gaseous Pb(OMe)2 by ωB97M-V//PBE0-D3(BJ) => ground-state 2S+1 1
Cl-passivated 2×1 Si(100) surface with each dimer atom capped by a single Cl, one impact of a neutral 25 eV Ar atom, incident along the normal, on a line that passes 1.91 Å from Si 1.2 Å below the top and 0.14 Å from Si 2.5 Å below the top, slab at 0 K, depths below the host's highest atom, negative above it by r2SCAN molecular dynamics (remark: one trajectory, not a mean) => instantaneous slab kinetic energy (t = 1.2 fs) 0.00 eV, instantaneous slab kinetic energy (t = 7.1 fs) 0.00 eV, instantaneous slab kinetic energy (t = 13 fs) 0.00 eV, instantaneous slab kinetic energy (t = 19 fs) 0.02 eV, instantaneous slab kinetic energy (t = 25.1 fs) 0.11 eV, instantaneous slab kinetic energy (t = 31.2 fs) 0.25 eV
monoclinic HfO₂ (P2₁/c, no. 14), Pd-for-Hf substitution, overall spin moment 1 μB when the defect charge is -1, 0 μB when it is -2, metastable arrangement when it is -1 by DD-r2SCAN (remark: a lower electronic state was found; such values missed their lab check) => emission linewidth at 0 K for electron capture by the -1 charge state 0.54 eV
P-doped amorphous SiO2 (PSG) with eight Si atoms for every P atom (simulation cell Si₃₂P₄O₇₄), one Kr atom, most favorable site in one cell, center to nearest glass atom 3.29 Å before insertion, shortest contact after insertion 3.32 Å for Kr–O, no thermal motion by r2SCAN+rVV10 (remark: the glass is a bond-switching model) => guest harm. vib. freq. (highest, glass fixed) 60 cm⁻¹, harmonic vibrational frequency of the guest's 2nd highest mode with the glass atoms frozen 40 cm⁻¹, 3rd highest harmonic vibrational wavenumber of the guest in the rigid glass 30 cm⁻¹